Relaxed structures from a DFT study of a neutral Ge atom on Ga's site in clean GaN(000-1)-2×2 with Ga adatoms

They can include metastable forms and reference structures, such as a clean host or a free molecule. Learned potentials proposed many of the starting structures, and made any amorphous part.

A slab (Ga62GeH18N63, net moment 1 μB), relaxed in r2SCAN+rVV10 with the first 45 atoms held:
144
Lattice="11.0051 0 0 -5.5026 9.5307 0 0 0 27.5" pbc="T T F"
H 3.243 0.852 6
H 8.646 2.382 6
H -0.883 3.12 6
H -2.26 4.028 6
H 3.143 5.559 6
H 4.619 6.297 6
H 3.243 7.205 6
H -2.359 8.736 6
H -0.883 9.474 6
N 3.668 0 6.337
N -1.834 3.177 6.337
N 3.668 6.354 6.337
H 9.171 0 6.707
H 0.917 1.588 6.707
H 6.42 1.588 6.707
H 3.668 3.177 6.707
H 0.917 4.765 6.707
H 6.42 4.765 6.707
H -1.834 6.354 6.707
H -4.585 7.942 6.707
H 0.917 7.942 6.707
Ga 3.668 0 8.277
Ga 9.171 0 8.277
Ga 0.917 1.588 8.277
Ga 6.42 1.588 8.277
Ga -1.834 3.177 8.277
Ga 3.668 3.177 8.277
Ga 0.917 4.765 8.277
Ga 6.42 4.765 8.277
Ga -1.834 6.354 8.277
Ga 3.668 6.354 8.277
Ga -4.585 7.942 8.277
Ga 0.917 7.942 8.277
N 1.834 0 8.915
N 7.337 0 8.915
N -0.917 1.588 8.915
N 4.586 1.588 8.915
N 1.834 3.177 8.915
N 7.337 3.177 8.915
N -0.917 4.765 8.915
N 4.585 4.765 8.915
N -3.668 6.354 8.915
N 1.834 6.354 8.915
N -0.917 7.942 8.915
N 4.585 7.942 8.915
Ga 7.338 0.002 10.849
Ga 1.835 3.178 10.849
Ga -3.668 6.355 10.849
Ga 4.584 1.586 10.869
Ga 10.085 1.591 10.861
Ga 7.34 3.175 10.861
Ga -0.919 4.763 10.869
Ga 4.583 4.768 10.861
Ga 1.837 6.352 10.861
Ga -0.92 7.944 10.861
Ga 4.584 7.94 10.869
Ga -3.665 9.529 10.861
N 9.17 0.003 11.508
N 0.916 1.587 11.496
N 6.423 1.589 11.508
N 3.668 3.18 11.506
N 9.169 3.174 11.514
N 0.92 4.766 11.506
N 6.419 4.764 11.496
N -1.835 6.357 11.508
N 3.667 6.351 11.512
N -4.582 7.943 11.508
N 0.916 7.942 11.496
N -1.836 9.528 11.514
Ga 0.917 1.587 13.433
Ga 6.421 4.765 13.433
Ga 0.917 7.943 13.433
Ga 9.168 0.006 13.454
Ga 6.427 1.588 13.454
Ga 3.666 3.182 13.451
Ga 9.167 3.171 13.459
Ga 0.923 4.765 13.451
Ga 3.665 6.349 13.456
Ga -1.838 6.36 13.454
Ga -4.578 7.942 13.454
Ga -1.838 9.524 13.459
N 1.827 0.012 14.108
N -0.903 1.588 14.108
N 4.586 1.588 14.059
N 1.828 3.166 14.101
N 7.329 3.188 14.108
N -0.917 4.766 14.059
N 4.599 4.765 14.103
N 7.33 6.342 14.106
N 1.827 6.365 14.103
N -0.903 7.942 14.108
N 4.586 7.943 14.059
N 1.828 9.519 14.106
Ga 4.587 1.587 15.984
Ga -0.919 4.766 15.984
Ga 4.587 7.944 15.984
Ga 1.821 0.024 16.062
Ga -0.889 1.589 16.062
Ga 1.821 3.154 16.054
Ga 7.322 3.2 16.062
Ga 4.612 4.765 16.055
Ga 7.322 6.33 16.061
Ga 1.82 6.377 16.055
Ga -0.889 7.941 16.062
Ga 1.821 9.506 16.061
N 3.67 0.001 16.622
N 9.173 -0.001 16.622
N 6.418 1.587 16.622
N -1.835 3.179 16.621
N 3.669 3.175 16.613
N 0.915 4.765 16.613
N -1.835 6.352 16.622
N 3.67 6.356 16.613
N -4.587 7.943 16.622
N 0.919 1.592 16.861
N 6.415 4.766 16.861
N 0.919 7.939 16.861
Ga 3.73 0.107 18.543
Ga 6.296 1.588 18.543
Ga 3.723 3.082 18.536
Ga -1.773 3.284 18.543
Ga 0.808 4.765 18.535
Ga -1.773 6.247 18.543
Ga 3.723 6.448 18.535
Ga 6.296 7.943 18.543
Ga 3.73 9.424 18.543
Ga 0.922 1.597 18.952
Ga 6.41 4.765 18.952
Ga 0.922 7.934 18.952
N 4.581 1.597 19.225
N -0.907 4.765 19.225
N 4.581 7.934 19.225
N 7.397 0.102 19.311
N 9.97 1.589 19.31
N 7.395 3.074 19.31
N 1.912 3.311 19.299
N 4.431 4.765 19.299
N 1.912 6.22 19.299
N -3.61 6.457 19.311
N -1.035 7.941 19.31
N -3.608 9.429 19.31
Ga 8.254 1.588 20.249
Ga -2.751 7.942 20.25
Ge 2.751 4.765 20.402

A slab (Ga62GeH18N63, net moment 1 μB), relaxed in r2SCAN+rVV10 with the first 45 atoms held:
144
Lattice="11.0051 0 0 -5.5026 9.5307 0 0 0 27.5" pbc="T T F"
H 3.243 0.852 6
H 8.646 2.382 6
H -0.883 3.12 6
H -2.26 4.028 6
H 3.143 5.559 6
H 4.619 6.297 6
H 3.243 7.205 6
H -2.359 8.736 6
H -0.883 9.474 6
N 3.668 0 6.337
N -1.834 3.177 6.337
N 3.668 6.354 6.337
H 9.171 0 6.707
H 0.917 1.588 6.707
H 6.42 1.588 6.707
H 3.668 3.177 6.707
H 0.917 4.765 6.707
H 6.42 4.765 6.707
H -1.834 6.354 6.707
H -4.585 7.942 6.707
H 0.917 7.942 6.707
Ga 3.668 0 8.277
Ga 9.171 0 8.277
Ga 0.917 1.588 8.277
Ga 6.42 1.588 8.277
Ga -1.834 3.177 8.277
Ga 3.668 3.177 8.277
Ga 0.917 4.765 8.277
Ga 6.42 4.765 8.277
Ga -1.834 6.354 8.277
Ga 3.668 6.354 8.277
Ga -4.585 7.942 8.277
Ga 0.917 7.942 8.277
N 1.834 0 8.915
N 7.337 0 8.915
N -0.917 1.588 8.915
N 4.586 1.588 8.915
N 1.834 3.177 8.915
N 7.337 3.177 8.915
N -0.917 4.765 8.915
N 4.585 4.765 8.915
N -3.668 6.354 8.915
N 1.834 6.354 8.915
N -0.917 7.942 8.915
N 4.585 7.942 8.915
Ga 7.337 0.001 10.848
Ga 1.835 3.179 10.849
Ga -3.667 6.355 10.848
Ga 4.584 1.587 10.869
Ga 10.085 1.591 10.86
Ga 7.34 3.176 10.861
Ga -0.917 4.763 10.869
Ga 4.582 4.767 10.861
Ga 1.838 6.352 10.861
Ga -0.92 7.945 10.861
Ga 4.584 7.939 10.869
Ga -3.665 9.53 10.86
N 9.17 0.004 11.506
N 0.917 1.588 11.497
N 6.422 1.59 11.506
N 3.666 3.18 11.511
N 9.17 3.174 11.514
N 0.921 4.765 11.511
N 6.418 4.764 11.496
N 3.666 6.35 11.514
N -1.834 6.357 11.506
N -4.582 7.943 11.506
N 0.917 7.941 11.496
N -1.836 9.528 11.514
Ga 9.166 0.004 13.449
Ga 0.919 1.591 13.433
Ga 6.417 4.765 13.433
Ga -4.58 7.94 13.449
Ga 0.918 7.94 13.433
Ga 6.425 1.59 13.451
Ga 3.665 3.184 13.458
Ga 9.168 3.176 13.458
Ga 0.924 4.766 13.458
Ga 3.663 6.344 13.46
Ga -1.836 6.359 13.451
Ga -1.834 9.527 13.458
N 1.826 0.012 14.104
N -0.902 1.588 14.105
N 4.587 1.591 14.063
N 1.826 3.163 14.118
N 7.33 3.188 14.104
N -0.916 4.768 14.063
N 4.599 4.764 14.112
N 7.332 6.342 14.101
N 1.826 6.365 14.112
N -0.904 7.942 14.104
N 4.585 7.941 14.052
N 1.826 9.52 14.101
Ga 1.829 0.003 16.048
Ga -0.912 1.585 16.048
Ga 4.585 1.605 15.989
Ga -0.902 4.773 15.99
Ga 4.577 7.928 15.973
Ga 1.835 3.178 16.074
Ga 7.322 3.204 16.056
Ga 4.609 4.762 16.072
Ga 7.327 6.323 16.053
Ga 1.82 6.372 16.072
Ga -0.886 7.943 16.056
Ga 1.812 9.507 16.053
N 3.671 0.006 16.609
N 6.421 1.592 16.624
N -1.83 3.182 16.609
N 3.671 3.175 16.644
N 0.915 4.767 16.644
N -1.832 6.357 16.623
N 3.669 6.354 16.624
N 6.414 7.936 16.603
N 3.666 9.523 16.603
N 0.909 1.574 16.871
N 6.426 4.766 16.858
N 0.914 7.948 16.858
Ga 3.75 0.131 18.52
Ga 6.303 1.601 18.545
Ga -1.762 3.313 18.521
Ga -1.765 6.259 18.545
Ga 6.274 7.926 18.514
Ga 3.726 9.397 18.514
Ga 3.698 3.11 18.599
Ga 0.844 4.758 18.6
Ga 3.702 6.413 18.563
Ge 0.928 1.607 18.86
Ga 6.39 4.769 18.95
Ga 0.936 7.918 18.95
N 4.59 1.605 19.23
N 10.034 1.583 19.237
N -0.905 4.778 19.23
N 4.575 7.924 19.218
N -3.647 9.481 19.236
N 7.421 0.115 19.303
N 7.43 3.073 19.305
N 1.841 3.189 19.259
N 4.454 4.764 19.321
N 1.898 6.239 19.321
N -3.611 6.484 19.302
N -1.053 7.971 19.305
Ga 8.289 1.59 20.229
Ga -2.767 7.973 20.229
Ga 2.81 4.866 20.568

A slab (Ga62GeH18N63, net moment 1 μB), relaxed in r2SCAN+rVV10 with the first 45 atoms held:
144
Lattice="11.0051 0 0 -5.5026 9.5307 0 0 0 27.5" pbc="T T F"
H 3.243 0.852 6
H 8.646 2.382 6
H -0.883 3.12 6
H -2.26 4.028 6
H 3.143 5.559 6
H 4.619 6.297 6
H 3.243 7.205 6
H -2.359 8.736 6
H -0.883 9.474 6
N 3.668 0 6.337
N -1.834 3.177 6.337
N 3.668 6.354 6.337
H 9.171 0 6.707
H 0.917 1.588 6.707
H 6.42 1.588 6.707
H 3.668 3.177 6.707
H 0.917 4.765 6.707
H 6.42 4.765 6.707
H -1.834 6.354 6.707
H -4.585 7.942 6.707
H 0.917 7.942 6.707
Ga 3.668 0 8.277
Ga 9.171 0 8.277
Ga 0.917 1.588 8.277
Ga 6.42 1.588 8.277
Ga -1.834 3.177 8.277
Ga 3.668 3.177 8.277
Ga 0.917 4.765 8.277
Ga 6.42 4.765 8.277
Ga -1.834 6.354 8.277
Ga 3.668 6.354 8.277
Ga -4.585 7.942 8.277
Ga 0.917 7.942 8.277
N 1.834 0 8.915
N 7.337 0 8.915
N -0.917 1.588 8.915
N 4.586 1.588 8.915
N 1.834 3.177 8.915
N 7.337 3.177 8.915
N -0.917 4.765 8.915
N 4.585 4.765 8.915
N -3.668 6.354 8.915
N 1.834 6.354 8.915
N -0.917 7.942 8.915
N 4.585 7.942 8.915
Ga 7.337 0.001 10.849
Ga 1.834 3.178 10.848
Ga -3.667 6.355 10.849
Ga 4.584 1.586 10.867
Ga 10.085 1.591 10.861
Ga 7.34 3.176 10.861
Ga -0.918 4.763 10.868
Ga 4.583 4.768 10.86
Ga 1.838 6.352 10.862
Ga -0.92 7.945 10.861
Ga 4.584 7.939 10.868
Ga -3.665 9.53 10.861
N 9.17 0.003 11.506
N 0.917 1.588 11.498
N 6.421 1.589 11.509
N 3.668 3.18 11.507
N 9.169 3.174 11.512
N 0.921 4.765 11.51
N 6.418 4.764 11.498
N 3.667 6.35 11.515
N -1.834 6.357 11.506
N -4.583 7.943 11.506
N 0.917 7.941 11.495
N -1.835 9.529 11.514
Ga 0.918 1.588 13.435
Ga 3.665 3.184 13.449
Ga 6.419 4.765 13.435
Ga 0.917 7.943 13.433
Ga 9.167 0.004 13.451
Ga 6.425 1.589 13.454
Ga 9.17 3.172 13.456
Ga 0.925 4.766 13.456
Ga 3.664 6.347 13.461
Ga -1.836 6.359 13.451
Ga -4.581 7.941 13.451
Ga -1.838 9.526 13.459
N 1.827 0.009 14.101
N -0.904 1.587 14.103
N 4.582 1.595 14.072
N 1.833 3.165 14.113
N 7.331 3.187 14.101
N -0.916 4.766 14.061
N 4.597 4.759 14.115
N 7.331 6.342 14.102
N 1.826 6.366 14.104
N -0.905 7.944 14.105
N 4.585 7.942 14.061
N 1.827 9.521 14.103
Ga 4.585 1.59 15.992
Ga -0.909 4.767 15.989
Ga 4.58 7.936 15.989
Ga 1.815 0.018 16.051
Ga -0.894 1.583 16.055
Ga 1.805 3.156 16.063
Ga 7.33 3.202 16.051
Ga 4.618 4.78 16.064
Ga 7.33 6.331 16.054
Ga 1.82 6.378 16.06
Ga -0.887 7.943 16.057
Ga 1.819 9.505 16.056
N 3.667 0.006 16.617
N 6.416 1.592 16.618
N -1.83 3.177 16.616
N 0.918 4.767 16.623
N -1.829 6.354 16.623
N 3.666 6.354 16.623
N 6.417 7.939 16.617
N 3.665 9.527 16.623
N 3.665 3.182 16.683
N 0.915 1.581 16.842
N 6.428 4.764 16.842
N 0.915 7.947 16.85
Ga 3.706 0.106 18.531
Ga 6.309 1.609 18.532
Ga -1.757 3.285 18.536
Ga -1.754 6.245 18.544
Ga 6.288 7.929 18.536
Ga 3.722 9.407 18.544
Ge 3.689 3.141 18.583
Ga 0.855 4.773 18.562
Ga 3.693 6.411 18.561
Ga 0.923 1.59 18.922
Ga 6.415 4.761 18.922
Ga 0.927 7.925 18.946
N 4.544 1.659 19.156
N -0.882 4.76 19.219
N 4.573 7.91 19.219
N 7.376 0.119 19.307
N 9.975 1.579 19.298
N 7.405 3.076 19.301
N 1.944 3.266 19.274
N 4.453 4.714 19.274
N 1.892 6.253 19.313
N -3.604 6.447 19.299
N -1.04 7.968 19.306
N -3.616 9.421 19.301
Ga 8.266 1.592 20.241
Ga -2.76 7.934 20.242
Ga 2.709 4.839 20.557

A slab (Ga62GeH18N63, net moment 1 μB), relaxed in r2SCAN+rVV10 with the first 45 atoms held:
144
Lattice="11.0051 0 0 -5.5026 9.5307 0 0 0 27.5" pbc="T T F"
H 3.243 0.852 6
H 8.646 2.382 6
H -0.883 3.12 6
H -2.26 4.028 6
H 3.143 5.559 6
H 4.619 6.297 6
H 3.243 7.205 6
H -2.359 8.736 6
H -0.883 9.474 6
N 3.668 0 6.337
N -1.834 3.177 6.337
N 3.668 6.354 6.337
H 9.171 0 6.707
H 0.917 1.588 6.707
H 6.42 1.588 6.707
H 3.668 3.177 6.707
H 0.917 4.765 6.707
H 6.42 4.765 6.707
H -1.834 6.354 6.707
H -4.585 7.942 6.707
H 0.917 7.942 6.707
Ga 3.668 0 8.277
Ga 9.171 0 8.277
Ga 0.917 1.588 8.277
Ga 6.42 1.588 8.277
Ga -1.834 3.177 8.277
Ga 3.668 3.177 8.277
Ga 0.917 4.765 8.277
Ga 6.42 4.765 8.277
Ga -1.834 6.354 8.277
Ga 3.668 6.354 8.277
Ga -4.585 7.942 8.277
Ga 0.917 7.942 8.277
N 1.834 0 8.915
N 7.337 0 8.915
N -0.917 1.588 8.915
N 4.586 1.588 8.915
N 1.834 3.177 8.915
N 7.337 3.177 8.915
N -0.917 4.765 8.915
N 4.585 4.765 8.915
N -3.668 6.354 8.915
N 1.834 6.354 8.915
N -0.917 7.942 8.915
N 4.585 7.942 8.915
Ga 7.337 0.001 10.848
Ga 1.835 3.179 10.846
Ga -3.667 6.355 10.848
Ga 4.584 1.586 10.868
Ga 10.084 1.592 10.861
Ga 7.338 3.176 10.86
Ga -0.919 4.763 10.868
Ga 4.582 4.769 10.862
Ga 1.839 6.353 10.862
Ga -0.919 7.943 10.86
Ga 4.584 7.94 10.867
Ga -3.664 9.529 10.861
N 9.171 0.003 11.503
N 0.92 1.593 11.503
N 6.421 1.589 11.507
N 3.662 3.18 11.517
N 9.169 3.175 11.508
N 0.923 4.762 11.517
N 6.417 4.765 11.496
N -1.834 6.355 11.507
N 3.667 6.351 11.515
N -4.583 7.944 11.503
N 0.918 7.94 11.496
N -1.834 9.528 11.508
Ga 9.165 0.001 13.449
Ga 0.909 1.574 13.435
Ga 6.42 4.767 13.435
Ga -4.581 7.938 13.449
Ga 0.918 7.943 13.435
Ga 6.427 1.588 13.454
Ga 3.684 3.184 13.457
Ga 9.164 3.174 13.452
Ga 0.915 4.782 13.457
Ga 3.666 6.35 13.462
Ga -1.838 6.36 13.454
Ga -1.833 9.523 13.452
N 1.831 0.008 14.089
N -0.908 1.59 14.089
N 4.583 1.589 14.064
N 7.33 3.188 14.097
N -0.915 4.764 14.064
N 4.597 4.764 14.11
N 7.331 6.343 14.1
N 1.828 6.363 14.11
N -0.904 7.942 14.097
N 4.586 7.943 14.06
N 1.828 9.52 14.1
N 1.827 3.165 14.16
Ga 1.831 0.016 16.039
Ga -0.902 1.594 16.039
Ga 4.579 1.585 15.994
Ga -0.917 4.758 15.994
Ga 4.584 7.939 15.993
Ge 1.824 3.159 16.066
Ga 7.32 3.206 16.054
Ga 4.61 4.781 16.071
Ga 7.325 6.33 16.058
Ga 1.835 6.383 16.072
Ga -0.884 7.942 16.054
Ga 1.819 9.508 16.058
N 9.179 0.008 16.612
N 6.41 1.596 16.609
N 3.606 3.178 16.615
N 9.17 3.175 16.609
N 0.949 4.712 16.615
N -1.823 6.349 16.609
N 3.672 6.359 16.627
N -4.582 7.954 16.612
N -1.835 9.529 16.61
N 0.947 1.641 16.779
N 6.416 4.763 16.839
N 0.917 7.938 16.839
Ga 3.725 0.114 18.536
Ga 6.298 1.6 18.537
Ga -1.764 3.283 18.536
Ga -1.763 6.254 18.537
Ga 6.291 7.941 18.539
Ga 3.731 9.419 18.539
Ga 3.692 3.125 18.62
Ga 0.86 4.76 18.62
Ga 3.705 6.417 18.586
Ga 6.391 4.769 18.961
Ga 0.934 7.92 18.961
Ga 0.937 1.623 19.05
N 4.579 1.606 19.187
N -0.899 4.768 19.187
N 4.58 7.932 19.21
N 7.396 0.111 19.292
N 9.978 1.587 19.297
N 7.407 3.079 19.296
N 1.892 3.278 19.338
N 4.471 4.769 19.304
N 1.895 6.257 19.304
N -3.602 6.461 19.292
N -1.037 7.954 19.296
N -3.615 9.435 19.297
Ga 8.255 1.59 20.233
Ga -2.751 7.944 20.233
Ga 2.772 4.803 20.556

A slab (Ga62GeH18N63, net moment 1 μB), relaxed in r2SCAN+rVV10 with the first 45 atoms held:
144
Lattice="11.0051 0 0 -5.5026 9.5307 0 0 0 27.5" pbc="T T F"
H 3.243 0.852 6
H 8.646 2.382 6
H -0.883 3.12 6
H -2.26 4.028 6
H 3.143 5.559 6
H 4.619 6.297 6
H 3.243 7.205 6
H -2.359 8.736 6
H -0.883 9.474 6
N 3.668 0 6.337
N -1.834 3.177 6.337
N 3.668 6.354 6.337
H 9.171 0 6.707
H 0.917 1.588 6.707
H 6.42 1.588 6.707
H 3.668 3.177 6.707
H 0.917 4.765 6.707
H 6.42 4.765 6.707
H -1.834 6.354 6.707
H -4.585 7.942 6.707
H 0.917 7.942 6.707
Ga 3.668 0 8.277
Ga 9.171 0 8.277
Ga 0.917 1.588 8.277
Ga 6.42 1.588 8.277
Ga -1.834 3.177 8.277
Ga 3.668 3.177 8.277
Ga 0.917 4.765 8.277
Ga 6.42 4.765 8.277
Ga -1.834 6.354 8.277
Ga 3.668 6.354 8.277
Ga -4.585 7.942 8.277
Ga 0.917 7.942 8.277
N 1.834 0 8.915
N 7.337 0 8.915
N -0.917 1.588 8.915
N 4.586 1.588 8.915
N 1.834 3.177 8.915
N 7.337 3.177 8.915
N -0.917 4.765 8.915
N 4.585 4.765 8.915
N -3.668 6.354 8.915
N 1.834 6.354 8.915
N -0.917 7.942 8.915
N 4.585 7.942 8.915
Ga 7.337 0 10.849
Ga 1.834 3.178 10.85
Ga -3.667 6.356 10.848
Ga 1.836 -0.001 10.861
Ga 4.583 1.587 10.864
Ga 10.084 1.59 10.86
Ga 7.34 3.177 10.861
Ga -0.917 4.763 10.868
Ga 4.583 4.768 10.862
Ga 1.839 6.35 10.861
Ga -0.919 7.944 10.861
Ga 4.584 7.939 10.868
N 3.67 0.003 11.52
N 9.169 0.002 11.505
N 0.916 1.588 11.493
N 6.416 1.589 11.514
N 3.671 3.174 11.517
N 9.168 3.174 11.511
N 0.921 4.765 11.508
N 6.419 4.765 11.493
N 3.667 6.349 11.514
N -1.834 6.358 11.505
N -4.582 7.944 11.505
N 0.917 7.941 11.493
Ga 0.914 1.591 13.43
Ga 6.419 4.769 13.43
Ga 0.92 7.936 13.43
Ga 9.172 0.003 13.452
Ga 6.444 1.589 13.452
Ga -1.833 3.173 13.457
Ga 3.654 3.201 13.458
Ga 0.923 4.768 13.458
Ga 3.663 6.35 13.463
Ga -1.837 6.355 13.452
Ga -4.583 7.94 13.452
Ga -1.847 9.509 13.457
N 1.828 0.012 14.097
N -0.905 1.587 14.096
N 4.585 1.589 14.121
N 1.828 3.163 14.105
N 7.329 3.188 14.097
N -0.917 4.766 14.063
N 4.6 4.763 14.106
N 7.331 6.343 14.094
N 1.827 6.365 14.105
N -0.903 7.944 14.097
N 4.586 7.942 14.063
N 1.826 9.52 14.096
Ga 1.8 0.033 16.049
Ge 4.579 1.599 15.996
Ga 7.325 3.222 16.049
Ga -0.904 4.765 15.998
Ga -0.871 7.935 16.049
Ga 4.579 7.931 15.998
Ga 1.817 9.488 16.048
Ga -0.893 1.585 16.053
Ga 1.807 3.148 16.067
Ga 4.624 4.774 16.068
Ga 7.328 6.331 16.052
Ga 1.826 6.368 16.072
N 9.158 0.002 16.608
N 3.697 0.055 16.588
N 6.358 1.591 16.588
N 3.698 3.124 16.604
N 9.162 3.172 16.607
N 0.925 4.758 16.626
N 3.671 6.343 16.626
N -1.83 6.366 16.608
N -4.576 7.947 16.608
N 0.911 1.582 16.835
N 6.429 4.767 16.835
N 0.915 7.947 16.836
Ga -1.763 3.284 18.535
Ga -1.764 6.244 18.535
Ga 6.291 7.933 18.535
Ga 3.728 9.415 18.535
Ga 3.726 0.112 18.556
Ga 6.293 1.594 18.556
Ga 3.701 3.121 18.616
Ga 0.854 4.765 18.588
Ga 3.7 6.408 18.589
Ga 0.933 1.616 18.962
Ga 6.388 4.765 18.962
Ga 0.935 7.912 18.963
N 4.579 1.6 19.201
N -0.901 4.764 19.199
N 4.578 7.928 19.199
N 7.391 0.108 19.284
N 9.972 1.582 19.293
N 7.401 3.072 19.284
N 1.893 3.275 19.3
N 4.471 4.763 19.3
N 1.891 6.254 19.309
N -3.605 6.451 19.293
N -1.038 7.949 19.284
N -3.61 9.423 19.284
Ga 8.265 1.587 20.227
Ga -2.756 7.933 20.228
Ga 2.742 4.78 20.543

A slab (Ga62GeH18N63, net moment 1 μB), relaxed in r2SCAN+rVV10 with the first 45 atoms held:
144
Lattice="11.0051 0 0 -5.5026 9.5307 0 0 0 27.5" pbc="T T F"
H 3.243 0.852 6
H 8.646 2.382 6
H -0.883 3.12 6
H -2.26 4.028 6
H 3.143 5.559 6
H 4.619 6.297 6
H 3.243 7.205 6
H -2.359 8.736 6
H -0.883 9.474 6
N 3.668 0 6.337
N -1.834 3.177 6.337
N 3.668 6.354 6.337
H 9.171 0 6.707
H 0.917 1.588 6.707
H 6.42 1.588 6.707
H 3.668 3.177 6.707
H 0.917 4.765 6.707
H 6.42 4.765 6.707
H -1.834 6.354 6.707
H -4.585 7.942 6.707
H 0.917 7.942 6.707
Ga 3.668 0 8.277
Ga 9.171 0 8.277
Ga 0.917 1.588 8.277
Ga 6.42 1.588 8.277
Ga -1.834 3.177 8.277
Ga 3.668 3.177 8.277
Ga 0.917 4.765 8.277
Ga 6.42 4.765 8.277
Ga -1.834 6.354 8.277
Ga 3.668 6.354 8.277
Ga -4.585 7.942 8.277
Ga 0.917 7.942 8.277
N 1.834 0 8.915
N 7.337 0 8.915
N -0.917 1.588 8.915
N 4.586 1.588 8.915
N 1.834 3.177 8.915
N 7.337 3.177 8.915
N -0.917 4.765 8.915
N 4.585 4.765 8.915
N -3.668 6.354 8.915
N 1.834 6.354 8.915
N -0.917 7.942 8.915
N 4.585 7.942 8.915
Ga 7.333 0.001 10.849
Ga 1.846 3.198 10.848
Ga -3.666 6.351 10.85
Ga 4.589 1.587 10.866
Ga 10.064 1.591 10.859
Ga 7.336 3.177 10.862
Ga -0.92 4.767 10.866
Ga 4.585 4.771 10.863
Ga 1.839 6.356 10.863
Ga -0.917 7.942 10.862
Ga 4.581 7.935 10.866
Ga -3.654 9.511 10.859
N 3.666 0 11.508
N 9.172 0.003 11.502
N 0.917 1.588 11.549
N 6.423 1.59 11.503
N -1.834 3.175 11.508
N 3.667 3.178 11.504
N 0.919 4.765 11.504
N 6.419 4.765 11.494
N -1.835 6.357 11.503
N 3.667 6.351 11.511
N -4.584 7.945 11.502
N 0.917 7.941 11.494
Ge 0.918 1.591 13.437
Ga 6.417 4.766 13.44
Ga 0.919 7.94 13.439
Ga 6.41 7.93 13.449
Ga 3.663 9.517 13.449
Ga 3.683 0.003 13.454
Ga 6.43 1.589 13.455
Ga -1.84 3.191 13.454
Ga 3.682 3.178 13.454
Ga 0.911 4.778 13.454
Ga 3.662 6.342 13.466
Ga -1.839 6.363 13.455
N 1.797 0.063 14.07
N -0.844 1.588 14.07
N 4.588 1.59 14.056
N 1.797 3.113 14.075
N 7.341 3.184 14.092
N -0.918 4.768 14.056
N 4.591 4.758 14.099
N 1.825 6.355 14.099
N 7.329 6.354 14.09
N -0.913 7.95 14.091
N 4.584 7.94 14.055
N 1.838 9.524 14.09
Ga 4.582 1.6 16.002
Ga -0.905 4.768 16.002
Ga 4.578 7.93 16.002
Ga 1.814 0.03 16.085
Ga -0.881 1.586 16.086
Ga 1.82 3.151 16.105
Ga 7.323 3.204 16.063
Ga 4.609 4.766 16.081
Ga 7.325 6.326 16.061
Ga 1.823 6.374 16.081
Ga -0.887 7.944 16.063
Ga 1.816 9.506 16.062
N 3.663 0.002 16.592
N 9.171 0.003 16.593
N 6.42 1.591 16.6
N -1.83 3.172 16.593
N 3.664 3.176 16.61
N 0.919 4.761 16.61
N -1.832 6.355 16.599
N 3.668 6.354 16.616
N -4.584 7.944 16.592
N 0.914 1.583 16.835
N 6.426 4.766 16.827
N 0.914 7.948 16.827
Ga 3.726 0.113 18.531
Ga 6.293 1.595 18.532
Ga -1.766 3.284 18.532
Ga -1.765 6.248 18.531
Ga 6.293 7.935 18.531
Ga 3.726 9.417 18.532
Ga 3.7 3.122 18.586
Ga 0.854 4.766 18.586
Ga 3.7 6.408 18.584
Ga 0.932 1.615 18.988
Ga 6.388 4.766 18.964
Ga 0.933 7.915 18.964
N 4.577 1.601 19.187
N -0.902 4.766 19.187
N 4.579 7.929 19.186
N 7.393 0.106 19.285
N 9.968 1.583 19.287
N 7.402 3.076 19.285
N 1.89 3.275 19.302
N 4.471 4.764 19.299
N 1.891 6.255 19.3
N -3.604 6.455 19.285
N -1.037 7.949 19.285
N -3.614 9.425 19.287
Ga 8.252 1.589 20.223
Ga -2.751 7.941 20.223
Ga 2.753 4.769 20.533
